reaction Al(CH3CH(CH2)CH3)2Cl* → Al(CH3CH(CH2)CH3)Cl* + CH3CH(CH2)CH3* on Al-terminated θ-CuAl2(001) / harmonic transition-state theory on rev-vdW-DF2 (remark: this method missed its lab check on barriers) / log10 kf(200 °C) in s⁻¹: 6.9 / log10 kf(300 °C) in s⁻¹: 7.8 / log10 kf(400 °C) in s⁻¹: 8.5 / common logarithm of the rate constant of the back reaction in s⁻¹ per site, at 300 °C and unit coverages: 6.8 / log10 of the reactive sticking probability at 300 °C: 0.0
surface reaction Ir(acac)2(ads) → Ir(acac)(ads) + acac(ads) on Ir(211), acac: acetylacetonate / harmonic transition-state theory on RPBE//rev-vdW-DF2 (remark: the saddle is mainly another motion than the bond's breaking) / log10 kf(200 °C) in s⁻¹: 7.0 / log10 kf(300 °C) in s⁻¹: 8.1 / log10 kf(400 °C) in s⁻¹: 8.8 / common logarithm of the rate constant of the back reaction in s⁻¹ per site, at 300 °C and unit coverages: 0.9